We ran r2SCAN on a neutral vacant zinc site (Va_Zn) in orthorhombic Na₂S₂Zn (space group No. 72) and found that its change of the net moment by a vacancy is 0.00 μB.

When a neutral vacant tin site (Va_Sn) in tetragonal MgRb₂SnTe₄ (space group No. 121) is calculated with r2SCAN+rVV10, the change of the net moment by a vacancy is 0.00 μB.

When a neutral Te vacancy in Ag2HgSiTe2Se2 (space group C2) is calculated with r2SCAN+rVV10, the change of the net moment by a vacancy is 0.00 μB.

When a neutral vacant yttrium site (Va_Y) in orthorhombic Cd₂RhY (space group No. 63) is calculated with r2SCAN, the change of the net moment by a vacancy is 0.00 μB.

When a neutral vacant tantalum site (Va_Ta) in cubic BeRu₂Ta (space group No. 225) is calculated with r2SCAN, the change of the net moment by a vacancy is 0.00 μB.

We ran r2SCAN+rVV10 on a neutral Hg vacancy in HgGeSb2 (space group I-42d) and found that its change of the net moment by a vacancy is 0.00 μB.

We ran HSE06 on a neutral vacant oxygen site (Va_O) in orthorhombic Ag₂GeO₃ (space group No. 19) and found that its change of the net moment by a vacancy is 0.00 μB.

When a neutral vacant silicon site (Va_Si) in monoclinic CaO₅SiV (space group No. 14) is calculated with r2SCAN+U, the change of the net moment by a vacancy is 0.00 μB.

We ran r2SCAN on a neutral vacant zinc site (Va_Zn) in rhombohedral GaInO₆Zn₃ (space group No. 160) and found that its change of the net moment by a vacancy is 1.92 μB.

We ran r2SCAN on a neutral N vacancy in ErMoN2 (space group Pnma) (remark: 4f moments left out) and found that its change of the net moment by a vacancy is 0.00 μB.

We ran r2SCAN on a neutral O vacancy in ilmenite-type LiNbO3 (space group R-3) and found that its change of the net moment by a vacancy is 0.00 μB.

We ran r2SCAN on a neutral vacant manganese site (Va_Mn) in orthorhombic AlFe₃Mn₄ (space group No. 71) and found that its change of the net moment by a vacancy is 3.27 μB.

When a neutral vacant tin site (Va_Sn) in hexagonal AgPr₅Sn₃ (space group No. 193) is calculated with r2SCAN+rVV10 (remark: 4f moments left out), the change of the net moment by a vacancy is -0.27 μB.

We ran r2SCAN on a neutral vacant selenium site (Va_Se) in rhombohedral Al₄As₄SeZn (space group No. 160) and found that its change of the net moment by a vacancy is 0.00 μB.

When a neutral Zn vacancy in MgZnSe2 (space group P-4m2) is calculated with r2SCAN+rVV10, the change of the net moment by a vacancy is 2 μB.

When a neutral vacant germanium site (Va_Ge) in tetragonal GeIn₂MgN₄ (space group No. 121) is calculated with r2SCAN, the change of the net moment by a vacancy is 0.00 μB.

When a neutral vacant sulfur site (Va_S) in rhombohedral PbS₈Zr₄ (space group No. 166) is calculated with r2SCAN, the change of the net moment by a vacancy is 0.00 μB.

When a neutral vacant aluminum site (Va_Al) in rhombohedral ordered Ga₀.₅Al₀.₅Sb (space group No. 160) is calculated with r2SCAN, the change of the net moment by a vacancy is 0.00 μB.

We ran HSE06 on a neutral vacant oxygen site (Va_O) in double perovskite Ba₂CaO₆Te and found that its change of the net moment by a vacancy is 0.00 μB.

We ran r2SCAN+rVV10 on a neutral vacant gallium site (Va_Ga) in monoclinic Cd₄Ga₂HgSe₈ (space group No. 3) and found that its change of the net moment by a vacancy is 1 μB.

We ran r2SCAN on a neutral Cu vacancy in TmCu4Ag (space group F-43m) (remark: 4f moments left out) and found that its change of the net moment by a vacancy is 0.00 μB.

When a neutral vacant lanthanum site (Va_La) in monoclinic FeGaLa₂O₆ (space group No. 14) is calculated with r2SCAN, the change of the net moment by a vacancy is 1 μB.

We ran r2SCAN+rVV10 on a neutral vacant zinc site (Va_Zn) in orthorhombic AgSr₂Zn₇ (space group No. 38) and found that its change of the net moment by a vacancy is 0.00 μB.

We ran r2SCAN+rVV10 on a neutral vacant gallium site (Va_Ga) in tetragonal Ag₂AlGaSe₄ (space group No. 82) and found that its change of the net moment by a vacancy is 2.61 μB.